Computed values

crystal	case	functional	remark	result
solute Al at the Σ11 (113) [1-10] symmetric tilt boundary of a bcc Mo bicrystal	substitutional (Mo replaced), solute loading 3.04 atoms per nm²	LAK + Landauer transport	the same calculation in r2SCAN missed its lab check on pure metals' clean boundaries; may not be converged	increase in resistance-area product over the clean boundary 0.261 fΩ m²; area-specific resistance 1.17 fΩ m²; ⟨R⟩, average electron reflection probability 57.9 %; area-normalised Landauer conductance, G/A 0.4946 ×10¹⁵ S/m²
S in fcc Cu (at the Σ3 (112)[1-10] STGB)	substitutional (Cu replaced), solute loading 3.19 atoms per nm²	r2SCAN + Landauer transport	this method missed its lab check on pure metals' clean boundaries; the solute changed the boundary's structure; may not be converged	increase in resistance-area product over the clean boundary 0.427 fΩ m²; area-specific resistance 0.532 fΩ m²; ⟨R⟩, average electron reflection probability 37.5 %; area-normalised Landauer conductance, G/A 0.7048 ×10¹⁵ S/m²
P at the (10-13)[1-210] symmetric tilt grain boundary in hcp Ru	substituting for Ru, 4.5 solute atoms per nm²	r2SCAN + Landauer transport	this method missed its lab check on pure metals' clean boundaries; may not be converged	increase in resistance-area product over the clean boundary 0.322 fΩ m²; area-specific resistance 0.641 fΩ m²; ⟨R⟩, average electron reflection probability 53.0 %; area-normalised Landauer conductance, G/A 0.8265 ×10¹⁵ S/m²
Cl-for-Si substitution at the (113) twin boundary of C54-TiSi2	1.4 solute atoms nm⁻², cell setting with a shortest and c longest	PBEsol + Landauer transport	the same calculation in r2SCAN missed its lab check on pure metals' clean boundaries; may not be converged	increase in resistance-area product over the clean boundary 0.41 fΩ m²; area-specific resistance 2.07 fΩ m²; ⟨R⟩, average electron reflection probability 55.4 %; area-normalised Landauer conductance, G/A 0.2679 ×10¹⁵ S/m²
CsCl-type NiAl Σ5(310)[001] STGB decorated with C interstitials	1.29 solute atoms/nm²	LAK + Landauer transport	the same calculation in r2SCAN missed its lab check on pure metals' clean boundaries	increase in resistance-area product over the clean boundary 0.147 fΩ m²; area-specific resistance 0.742 fΩ m²; ⟨R⟩, average electron reflection probability 42.5 %; area-normalised Landauer conductance, G/A 0.5734 ×10¹⁵ S/m²
interstitial F at the Σ5 (310)[001] symmetric tilt grain boundary in L12 Al3Sc	0.95 solute atoms per nm²	PBEsol + Landauer transport	the same calculation in r2SCAN missed its lab check on pure metals' clean boundaries; may not be converged	increase in resistance-area product over the clean boundary 0 fΩ m²; area-specific resistance 1.76 fΩ m²; ⟨R⟩, average electron reflection probability 50.6 %; area-normalised Landauer conductance, G/A 0.2873 ×10¹⁵ S/m²
O at the asymmetric 61.9° grain boundary (1 -5 5)/(-7 -1 1) (Σ17) in fluorite CoSi2	putative ground state, 3.96 solutes/nm²	PBEsol + Landauer transport	the same calculation in r2SCAN missed its lab check on pure metals' clean boundaries; the solute changed the boundary's structure; a lower structure may exist; without spin, though a magnetic state lies lower; may not be converged	increase in resistance-area product over the clean boundary -0.3 fΩ m²; area-specific resistance 2.56 fΩ m²; average reflection probability R for electrons incident from the (1 -5 5) grain 67.4 %; average reflection probability R for electrons incident from the (-7 -1 1) grain 67.2 %; area-normalised Landauer conductance, G/A 0.2629 ×10¹⁵ S/m²
Cl substituting for Ni at the (111) twin boundary in MnP-type NiSi	0.88 solute atoms per nm²	PBEsol + Landauer transport	the same calculation in r2SCAN missed its lab check on pure metals' clean boundaries; may not be converged	increase in resistance-area product over the clean boundary 0.050 fΩ m²; area-specific resistance 1.52 fΩ m²; ⟨R⟩, average electron reflection probability 48.6 %; area-normalised Landauer conductance, G/A 0.3197 ×10¹⁵ S/m²
Mo at the Σ11 (113)[1-10] STGB of Ir (fcc)	substitutional (Ir replaced), solute loading 2.72 atoms per nm²	PBEsol with spin–orbit coupling + Landauer transport	the same calculation in r2SCAN missed its lab check on pure metals' clean boundaries; the solute hardly binds there; the solute's site lies off the boundary plane; may not be converged	increase in resistance-area product over the clean boundary 0.117 fΩ m²; area-specific resistance 0.445 fΩ m²; ⟨R⟩, average electron reflection probability 46.3 %; area-normalised Landauer conductance, G/A 1.041 ×10¹⁵ S/m²
S at the Σ5 (001) twist grain boundary in fcc Rh	substituting for Rh, 2.77 solute atoms per nm²	r2SCAN + Landauer transport	this method missed its lab check on pure metals' clean boundaries; the solute changed the boundary's structure; may not be converged	increase in resistance-area product over the clean boundary 0.159 fΩ m²; area-specific resistance 0.557 fΩ m²; ⟨R⟩, average electron reflection probability 57.0 %; area-normalised Landauer conductance, G/A 1.023 ×10¹⁵ S/m²
θ-CuAl2 (101)[010] symmetric tilt grain boundary with Ag replacing Al	4.34 solute atoms/nm²	r2SCAN + Landauer transport	this method missed its lab check on pure metals' clean boundaries; a lower structure of the clean boundary exists; may not be converged	increase in resistance-area product over the clean boundary 0.009 fΩ m²; area-specific resistance 0.678 fΩ m²; ⟨R⟩, average electron reflection probability 39.8 %; area-normalised Landauer conductance, G/A 0.5878 ×10¹⁵ S/m²
CsCl-type RuAl Σ5(210)[001] STGB decorated with H interstitials	0.84 solute atoms/nm²	r2SCAN + Landauer transport	this method missed its lab check on pure metals' clean boundaries; may not be converged	increase in resistance-area product over the clean boundary 0.13 fΩ m²; area-specific resistance 1.94 fΩ m²; ⟨R⟩, average electron reflection probability 72.1 %; area-normalised Landauer conductance, G/A 0.3726 ×10¹⁵ S/m²